r2SCAN predicts that Pb$_{2}$PtO$_{6}$ in Pnnm has a nearest-neighbour bond length d(Pt–O) of 1.98 Å and a nearest-neighbour bond length d(Pb–O) of 2.15 Å.
r2SCAN+rVV10 gives BaPb$_{2}$Sn$_{3}$Se$_{6}$ in C2/m a nearest-neighbour bond length d(Sn–Se) of 2.88 Å, a nearest-neighbour bond length d(Pb–Se) of 3.01 Å and a nearest-neighbour bond length d(Ba–Se) of 3.19 Å.
r2SCAN gives Hg$_{2}$Tl$_{6}$Sb in P$\bar{6}$2m a nearest-neighbour bond length d(Hg–Tl) of 3.16 Å and a nearest-neighbour bond length d(Tl–Sb) of 3.16 Å.
r2SCAN+rVV10 predicts that Al(HPO$_{4}$)(H$_{2}$PO$_{4}$)·4H$_{2}$O in P2$_{1}$ has a nearest-neighbour bond length d(H–O) of 0.97 Å, a nearest-neighbour bond length d(P–O) of 1.51 Å and a nearest-neighbour bond length d(Al–O) of 1.86 Å.
r2SCAN gives Ba5SrPt4 in C2/m a nearest-neighbour bond length d(Ba–Pt) of 3.04 Å and a nearest-neighbour bond length d(Sr–Pt) of 3.19 Å.
r2SCAN+U gives Ba$_{2}$FeInO$_{5}$ in Cmc2$_{1}$ a nearest-neighbour bond length d(Fe–O) of 1.83 Å, a nearest-neighbour bond length d(In–O) of 2.09 Å and a nearest-neighbour bond length d(Ba–O) of 2.67 Å.
r2SCAN predicts that NaMgP in P4/nmm has a nearest-neighbour bond length d(Mg–P) of 2.62 Å and a nearest-neighbour bond length d(Na–P) of 2.92 Å.
r2SCAN gives ScZr5Al6 in Immm a nearest-neighbour bond length d(Zr–Al) of 2.98 Å and a nearest-neighbour bond length d(Sc–Al) of 3.00 Å.
r2SCAN+U gives Sr2FeGaO5 in Cmc21 a nearest-neighbour bond length d(Ga–O) of 1.81 Å, a nearest-neighbour bond length d(Fe–O) of 1.87 Å and a nearest-neighbour bond length d(Sr–O) of 2.50 Å.
r2SCAN+rVV10 predicts that K$_{2}$RuBr$_{6}$ in C2/m has a nearest-neighbour bond length d(Ru–Br) of 2.46 Å and a nearest-neighbour bond length d(K–Br) of 3.33 Å.
r2SCAN gives Rb$_{2}$Cr$_{4}$O$_{13}$ in P2$_{1}$/c a nearest-neighbour bond length d(Cr–O) of 1.57 Å and a nearest-neighbour bond length d(Rb–O) of 2.89 Å.
r2SCAN predicts that Fe$_{3}$Co$_{5}$ in Imm2 has a minimum Co–Co interatomic distance of 2.42 Å and a nearest-neighbour bond length d(Fe–Co) of 2.44 Å.
r2SCAN+rVV10 predicts that La$_{2}$YMgTe$_{5}$ in Cmc2$_{1}$ has a nearest-neighbour bond length d(Mg–Te) of 2.67 Å, a nearest-neighbour bond length d(Y–Te) of 3.04 Å and a nearest-neighbour bond length d(La–Te) of 3.28 Å.
r2SCAN+rVV10 predicts that TlAuBr$_{2}$Cl$_{2}$ in C2/c has a nearest-neighbour bond length d(Au–Cl) of 2.30 Å, a nearest-neighbour bond length d(Au–Br) of 2.46 Å and a nearest-neighbour bond length d(Tl–Cl) of 3.34 Å.
r2SCAN gives La$_{3}$Rh$_{9}$GeB$_{2}$ in P$\bar{3}$m1 a nearest-neighbour bond length d(Rh–B) of 2.09 Å, a nearest-neighbour bond length d(Rh–Ge) of 2.38 Å and a nearest-neighbour bond length d(La–Rh) of 3.05 Å.
r2SCAN predicts that CuSbSe in Pnma has a nearest-neighbour bond length d(Cu–Se) of 2.41 Å and a nearest-neighbour bond length d(Cu–Sb) of 2.57 Å.
r2SCAN+rVV10 gives RbSbSeS in P$\bar{1}$ a nearest-neighbour bond length d(Sb–S) of 2.43 Å, a nearest-neighbour bond length d(Sb–Se) of 2.58 Å and a nearest-neighbour bond length d(Rb–S) of 3.31 Å.
r2SCAN gives ZrCu$_{4}$ZnAl$_{2}$ in R$\bar{3}$m a nearest-neighbour bond length d(Cu–Zn) of 2.43 Å, a nearest-neighbour bond length d(Cu–Al) of 2.46 Å and a nearest-neighbour bond length d(Zr–Cu) of 2.75 Å.
r2SCAN predicts that BaRh$_{4}$B in P6/mmm has a nearest-neighbour bond length d(Rh–B) of 2.16 Å, a minimum Rh–Rh interatomic distance of 2.69 Å and a nearest-neighbour bond length d(Ba–Rh) of 3.15 Å.
r2SCAN+rVV10 gives C$_{13}$H$_{17}$BrCl$_{2}$N$_{2}$OPtS in P$\bar{1}$ a nearest-neighbour bond length d(Pt–Cl) of 2.34 Å.
r2SCAN gives Ca$_{2}$IrB$_{10}$ in Pbam a minimum B–B interatomic distance of 1.67 Å, a nearest-neighbour bond length d(Ir–B) of 2.21 Å and a nearest-neighbour bond length d(Ca–B) of 2.94 Å.
r2SCAN+rVV10 predicts that C$_{16}$H$_{12}$NiO$_{12}$ in P$\bar{1}$ has a nearest-neighbour bond length d(H–O) of 0.97 Å, a nearest-neighbour bond length d(H–C) of 1.08 Å, a nearest-neighbour bond length d(C–O) of 1.21 Å, a minimum C–C interatomic distance of 1.38 Å and a nearest-neighbour bond length d(Ni–O) of 2.06 Å.
r2SCAN+rVV10 gives AgTcH$_{2}$Cl$_{8}$ in P$\bar{1}$ a nearest-neighbour bond length d(H–Cl) of 1.39 Å, a nearest-neighbour bond length d(Tc–Cl) of 2.33 Å and a nearest-neighbour bond length d(Ag–Cl) of 2.48 Å.
r2SCAN predicts that La3Cu2Au3 in Cmcm has a nearest-neighbour bond length d(Cu–Au) of 2.60 Å, a nearest-neighbour bond length d(La–Cu) of 3.11 Å and a nearest-neighbour bond length d(La–Au) of 3.13 Å.